CAM-B3LYP gives BiBaK (space group F-43m, no. 216) a Poisson's ratio (Hill) of 0.267, a polycrystalline longitudinal elastic wave velocity vl of 2.779 km s⁻¹, a transverse sound velocity vt of the polycrystalline aggregate of 1.567 km s⁻¹ and a θD from the mean sound velocity of 141.8 K.
r²SCAN gives Fe3As (space group Pm-3n, no. 223) a Poisson's ratio (Hill) of 0.293, a polycrystalline longitudinal elastic wave velocity vl of 5.308 km s⁻¹, a transverse sound velocity vt of the polycrystalline aggregate of 2.871 km s⁻¹ and a θD from the mean sound velocity of 412.4 K.